Computed values

| formula | symmetry | system | observed | theory | remark | result |
|---|---|---|---|---|---|---|
| cubic lead zinc tungstate | Fm$\bar{3}$m, no. 225 | - | - | PBEsol | - | formation energy per atom -1.66 eV per atom |
| tetragonal NbZr$_{2}$Ge$_{2}$ | P4/mbm, no. 127 | - | - | SevenNet-l3i5 (machine-learned potential) | - | C$_{44}$ 55.82 GPa; Poisson's ratio from the Hill-averaged bulk and shear moduli 0.337; longitudinal sound speed in the polycrystalline material 5.357 km s⁻¹; shear sound speed (polycrystalline) 2.657 km s⁻¹; θ$_{D}$ from elastic constants 333.3 K |
| tetragonal Hf$_{3}$Mg$_{5}$ | I4/mmm, no. 139 | - | - | MACE-MPA-0 (machine-learned potential) | - | bulk modulus B 64 GPa |
| rhombohedral double perovskite TaBiBa$_{2}$O$_{6}$ | - | strained +1.2% in shear between [1$\bar{1}$00] and [0001] | - | r²SCAN | doubtful | average electron effective mass 0.50 m_e |
| rhombohedral NiCo$_{3}$AlTa | R3m, no. 160 | - | - | PET-OMat-S (machine-learned potential) | - | formation energy per atom -0.28 eV per atom |
| trigonal W$_{2}$TaS$_{4}$Se$_{2}$ | P3m1, no. 156 | - | - | rev-vdW-DF2 | - | mean atomic volume 19.8 A^3/atom |
| orthorhombic PdNiRb$_{2}$Cs$_{2}$Se$_{4}$ | Pmm2, no. 25 | - | - | r2SCAN+rVV10 | - | mean atomic volume 29.7 A^3/atom |
| rutile iridium oxide | - | - | formation enthalpy = -242 kJ/mol (tetragonal) | r²SCAN | - | formation energy per atom -0.95 eV per atom |